Crystal & Symmetry & System & experiment & Theory & Result \\
\hline
hexagonal niobium disilicide & - & - & formation enthalpy -138.1 kJ/mol (hexagonal, 298 K) & DFT-r2SCAN & formation enthalpy -0.5 eV per atom \\
CuMnO6Sm2 & P21/c, monoclinic & - & - & DFT-HSE06 & formation enthalpy -2.5 eV per atom \\
Hf2ZrAs & Cmcm & (011) surface & - & DFT-r2SCAN & E_vac − E_F 4.2 eV \\
Al15Cu8O32V & C2/m, monoclinic & - & - & r2SCAN+U & calculated density 4.65 g/cm3; energy above the lowest-energy combination of other phases 55 meV/atom \\
SbZr2 & I4/mmm, tetragonal & (001) surface plane & - & RPBE & adsorption energy of intact H2O (RPBE) -0.42 eV \\
ordered Mg0.75Zn0.25Se & Pmn21, orthorhombic & - & - & DFT-r2SCAN & total magnetic moment per atom 0.0 μB/atom \\
YO(NO3) & Pcca & (010) surface & - & r2SCAN+rVV10 & CBM depth below vacuum (semi-local functional) 5.00 eV; ionisation energy I at the semilocal level 8.35 eV \\
Sc2FeSi2 & C2/m & (20-1) surface, no spin & - & DFT-PBEsol & E_vac − E_F 3.2 eV \\
H2LaPtTl & P63/mmc, hexagonal & neutral lanthanum vacancy (VLa), La-rich limit & - & DFT-r2SCAN & E_f 3.1 eV \\
Cu8H & Fm-3m, cubic & spin polarisation off & - & DFT-r2SCAN & V/N 10 Å³ per atom \\
Bi16ZrO19(SO3)7 & P1 & - & - & DFT-HSE06 & calculated electronic band gap 3.6 eV \\
Ag16Cu8O32P7Ru & P1, triclinic & - & - & DFT-r2SCAN & bulk modulus B_0 76 GPa \\
calcium-ferrite-type CaGa2O4 & Pnma & (100) surface & - & r2SCAN+rVV10 & E_vac − E_VBM 4.3 eV \\
HfMnNi6 & P63/mmc & - & - & DFT-r2SCAN & lowest antisite pair formation energy -0.37 eV \\
ζ-diniobium pentoxide & - & interstitial lithium (Li_i) & - & r2SCAN, against HSE06's band edges & donor depth below E_c 0.17 eV; ionization energy of the deepest defect level, measured from the nearer band edge 0.17 eV \\
2H-SiC & P63mc & - & - & G0W0 with the Wannier-Mott model (from r2SCAN) & lowest direct exciton energy (G0W0+BSE) 5.34 eV \\
As32BeGa16Mg7Si8 & I-42m, tetragonal & - & - & r2SCANh & calculated fundamental gap including spin–orbit effects 1.69 eV; calculated density 4.48 g/cm3; energy above the lowest-energy combination of other phases 18 meV/atom \\
δ-strontium metasilicate & - & - & SrSiO3 (hexagonal SrSiO3): density 3.65 g/cm³ (single crystal) & DFT-HSE06 & calculated E_g (direct) 6.17 eV; calculated density 3.81 g/cm3; energy above the lowest-energy combination of other phases 20 meV/atom \\
B19 IrW & - & - & - & r2SCAN, quasi-harmonic to first order & r²SCAN orientation-averaged coefficient of linear thermal expansion at 300 K 5.8 ppm/K; average linear thermal expansion coefficient from 300 to 1000 K calculated with r2SCAN 6.0 ppm/K; mode-averaged Grüneisen parameter at 300 K calculated with the r²SCAN functional 2.27; thermal pressure coefficient αK_T at 300 K calculated with r²SCAN 6.14 MPa/K \\
Y4InN3 & P63/mmc & (21-30) surface & - & r2SCAN+rVV10 & surface energy 1.7 J m⁻² \\
Al8CoFe2 & C2/m, monoclinic & (11-2) surface plane & - & DFT-r2SCAN & E_vac − E_F 4.5 eV \\
Sc2S3 & Fddd & carriers: holes, level: amset, length: 16, thickness: 5, oxide: 1, gates: 2, supply: 0.7, off: -8 & - & DEVSIM, from AMSET on r2SCAN's bands & on-state current of the p-type transistor 483 μA/μm \\
OSc3Sn & P4/mbm, tetragonal & - & - & DFT-r2SCAN & shear elastic modulus 51 GPa; Young's modulus of elasticity 132 GPa \\
Zn3Al2Te6 & R3 & (10-17) surface & - & r2SCAN+rVV10 & surface energy 0.5 J m⁻² \\